compound & space group & system & functional & remark & result \\
\hline
Hf$_{6}$PtTe$_{2}$ & P31m, trigonal & - & SCAN & - & average DOS within approximately ±0.4 eV of the Fermi level 0.537 states/eV per atom \\
LiSrAs & Pnma, orthorhombic & (010)-oriented surface, t$_{film}$ = 4.5 Å & PBEsol+D3 & - & electron affinity (EA) 1.67 eV \\
Zr$_{2}$Sb & I4/mmm, tetragonal & (100)-oriented surface, t$_{film}$ = 10.2 Å & optB86b-vdW & - & average DOS within approximately ±0.2 eV of the Fermi level 1.093 states/eV per atom \\
LaMnSbO$_{6}$ & P312, trigonal & neutral native oxygen interstitial, relative to the pure elements, supercell of 27 atoms & HSE06 hybrid DFT & doubtful: it includes the strain energy of another functional's geometry & formation energy E$_{f}$ 1.69 eV \\
Au$_{6}$Cu$_{7}$ & R-3m, rhombohedral & silver-for-gold substitution (16-fold site), 1/24 substitution & r2SCAN+SOC & - & average DOS within approximately ±0.4 eV of the Fermi level 0.302 states/eV per atom \\
La$_{2}$GaAl$_{2}$Ge & P-6m2, hexagonal & (11-20)-oriented surface, t$_{film}$ = 8.6 Å & r2SCAN meta-GGA & - & mean nearest-neighbour (NN) spacing 2.756 Å; film thickness measured between the outermost atomic centers 6.965 Å; shortest interatomic distance 2.465 Å \\
YScN$_{2}$ & C2, monoclinic & phosphorus-for-nitrogen substitution (site 1 of 3), 1/24 substitution & HSE06 hybrid DFT & - & substitutional energy 2.38 eV \\
Sc$_{15}$Mo$_{3}$N$_{17}$F & P1, triclinic & - & HISS & - & average DOS within approximately ±0.4 eV of the Fermi level 0.154 states/eV per atom \\
Ga$_{2}$S$_{2}$Te & I4$_{1}$md, tetragonal & arsenic-for-sulfur substitution, 1/12 substitution & TASK & doubtful & net magnetic moment of the simulation cell (spin only) 0.333 μB; maximum local spin moment 0.066 μB \\
Sr$_{2}$Au$_{3}$Al$_{6}$ & P-62m, hexagonal & - & r2SCAN meta-GGA & - & average DOS within approximately ±0.4 eV of the Fermi level 0.402 states/eV per atom \\
ZnCd$_{5}$S$_{2}$SeTe$_{3}$ & Cm, monoclinic & - & Stillinger-Weber (force field) & - & shear sound speed (polycrystalline) 2.185 km/s; Debye temperature derived from elastic moduli 236.8 K \\
MgCdZn$_{4}$Te$_{6}$ & Pmm2, orthorhombic & neutral vacant tellurium site (site 5 of 6), 24-site supercell & HSE06 hybrid DFT & - & calculated widest band gap in the vicinity of the Fermi level 1.896 eV; calculated ε(lowest unoccupied) − ε(highest occupied) 1.896 eV \\
TaRu$_{2}$In & P4/mmm, tetragonal & (110)-oriented surface, t$_{film}$ = 9.0 Å & HSEsol & - & calculated energy gap 0.00 eV \\
La$_{3}$BiO$_{6}$ & R-3, rhombohedral & sulfur-for-oxygen substitution (site 2 of 2), 1/24 substitution & HSE06 hybrid DFT & doubtful: two programs disagree under PBEsol & substitutional energy 1.74 eV \\
V2Rh9Al & P4/mmm & neutral Rh-on-V antisite, 48-atom cell, from the pure elements & MS0 & doubtful: it includes the strain energy of another functional's geometry & formation energy E$_{f}$ 2.28 eV \\
ZrTiCu$_{2}$Si$_{4}$ & P4mm, tetragonal & neutral vacant silicon site (next to 4 Si, 2 Ti and 2 Zr), relative to the pure elements, supercell of 32 atoms & r2SCAN+SOC & doubtful: it includes the strain energy of another functional's geometry & formation energy E$_{f}$ 2.08 eV \\
ZrPd$_{4}$Zn$_{5}$ & P4/mmm, tetragonal & (110)-oriented surface, t$_{film}$ = 6.5 Å & HSE12s & - & calculated energy gap 0.00 eV \\
W$_{6}$S$_{8}$TeSe$_{3}$ & Cm, monoclinic & - & rev-vdW-DF2 & - & cell volume per atom 19.8 A^3/atom \\
NaCu$_{3}$ZrTeSeS$_{2}$ & Cm, monoclinic & - & SevenNet-l3i5 (machine-learned potential) & - & bulk modulus 37 GPa \\
Ti2Se3 & P21/m & - & r2SCAN meta-GGA & - & average DOS within approximately ±0.2 eV of the Fermi level 0.417 states/eV per atom \\
BaAu$_{2}$P$_{4}$ & Fddd, orthorhombic & (100)-oriented surface, t$_{film}$ = 4.9 Å & r2SCAN meta-GGA & - & ionization potential 3.83 eV \\
TiWNi$_{2}$Si$_{2}$ & P2$_{1}$/m, monoclinic & aluminum-for-nickel substitution (site 2 of 2), 1/8 substitution & r2SCAN meta-GGA & - & a-axis length 6.113 Å; unit-cell parameter b 3.600 Å; lattice parameter c 7.041 Å; average bond length at the dopant site (4 nearest neighbors) 2.427 Å; atomic volume change ΔΩ/Ω$_{0}$ 1.540 % \\
ZrCoGa$_{2}$ & Cmcm, orthorhombic & neutral interstitial nitrogen atom, 32-site supercell & r2SCAN meta-GGA & - & average DOS within approximately ±0.4 eV of the Fermi level 0.494 states/eV per atom \\
Ta$_{2}$Mo$_{3}$ & R-3m, rhombohedral & - & EAM (force field) & - & Voigt–Reuss–Hill shear modulus 98.07 GPa; E$_{Hill}$ 257.8 GPa; single-crystal elastic constant C11 369.0 GPa; single-crystal elastic constant C12 169.5 GPa; single-crystal elastic constant C13 159.9 GPa; single-crystal elastic constant C33 363.3 GPa \\